Q: What does v2-sregTM give for an isolated sheet of monoclinic Nb2MoSe6 (C2/m) (layer number N = 1)?
A: The density of states within about 0.2 eV of the Fermi energy is 0.339 states/eV per atom.

Task: estimate the DFT-PBEsol result for the (010) facet of monoclinic GaAl4PAs4 (Cm) (slab thickness = 6.0 Å).
Answer: ionization potential 5.35 eV

Q: What does DFT-HSE06 give for Li replacing Pd (LiPd) (site 3 of 6) in trigonal CoPd (P3m1) (5.56% Li doping) (remark: doubtful: the cell isn't fully relaxed)?
A: The density of states within about 0.4 eV of the Fermi energy is 0.346 states/eV per atom, the spin polarization ratio near the Fermi energy is -27.92 %, the net spin magnetisation per cell is 41.19 Bohr magnetons and the highest spin magnetic moment among all atomic sites is 2.347 Bohr magnetons.

Q: What does rVV10 give for an isolated sheet of monoclinic WMo2ReSe8 (Pm) (3L)?
A: The cleavage energy Ecl is 0.52 J/m2.